First-principles data

Task: estimate the r²SCAN result for monoclinic ordered Zr0.5Ti0.5Ta5 (space group C2/m, monoclinic).
Answer: bulk modulus K 179 GPa

Q: What does HSE06 give for CsCl-type potassium hydride (space group Pm-3m, cubic) (+1.2% biaxial strain in the (001) plane) (remark: without LO-TO splitting)?
A: The highest phonon wavenumber at q = 0 (without LO–TO splitting) is 372 cm-1.